Calculated properties

* isolated neutral Co–Nb atom pair, lowest potential curve found, separated-atom asymptote set to zero: scalar-relativistic MP2 (remark: not checked against measurements; far from CCSD(T), as second order isn't enough) pair potential V(r) at r = 1.4 Å 3.089 eV